DFT results

| compound | symmetry | system | method | effective mass of electrons [m_0] |
|---|---|---|---|---|
| CuBF4 | Cmcm | same cell size and shape as NaBF4 | DFT (PBE) | 0.67 |
| SnSSe | - | sheet, uniaxially strained by +1.2% along a shortest lattice vector | GLLB-SC | 0.36 |